Simulation summary

compound & system & functional & remark & stable charge state at the VBM of Si$_{0.75}$Ge$_{0.25}$ [e] & thermodynamically stable charge state at E$_F$ = E$_{CBM}$ in Si$_{0.75}$Ge$_{0.25}$ [e] \\
\hline
single germanium vacancy near the boundary between SiO$_2$ and (110) Si$_{0.75}$Ge$_{0.25}$ pseudomorphically strained to silicon & 6.8 Å deep in Si$_{0.75}$Ge$_{0.25}$ from interface 1, site coordinated by 1 Ge and 3 Si & hybrid DFT (HSE06) & one site in one model; shallow levels aren't counted; a nearby site is lower; a lower state of another sort isn't counted & 0.00 & -2 \\
Ge vacancy near the interface of HfO$_2$/SiO$_2$ on Si$_{0.75}$Ge$_{0.25}$(001) pseudomorphically strained to Si & depth 4.5 Å into Si$_{0.75}$Ge$_{0.25}$ from interface 4 (bottom Si$_{0.75}$Ge$_{0.25}$(001)/SiO$_2$ interface), bonded to 1 Ge and 3 Si & hybrid DFT (HSE06) & one site in one model; shallow levels aren't counted; a nearby site is lower; a lower state of another sort isn't counted & 1 & -2 \\
N on Si's site near the interface of pseudomorphic Si0.75Ge0.25 on Si(001) & d$_{int}$ = 3.1 Å (in Si$_{0.75}$Ge$_{0.25}$, from interface #1) & TASK & one site in one model; shallow levels aren't counted & 0.00 & -1 \\